First-principles data

When MgSrBaSbAs in No. 36 is calculated with r²SCAN+rVV10 shifted to the HSE06 gap, the refractive index n (λ → ∞) is 2.87, the electronic contribution to the dielectric constant is 8.22, the real refractive index (589 nm) is 3.59, the long-wavelength refractive-index anisotropy is 0.047, the birefringence Δn at 589 nm is 0.230 and the photon energy at which the direct absorption coefficient reaches 1 μm⁻¹ is 1.97 eV.
We ran r²SCAN on GaLiH3 in No. 14 and found that its gallium 4s occupation number per atom is 1.0, its occupied Ga 4s band center relative to the valence band maximum is -6.65 eV, its gallium 4p occupation number per atom is 2.2, its occupied Ga 4p band center relative to the valence band maximum is -2.10 eV, its hydrogen 1s occupation number per atom is 1.2 and its occupied H 1s band center relative to the valence band maximum is -3.10 eV.
When Cu2NiAl in P4/mmm is calculated with r²SCAN, the volume per atom is 11.6 Å3/atom.
When Eu3Sb5O12 in I-43m is calculated with r²SCAN, the net magnetic moment μ is 0.90 μB per atom.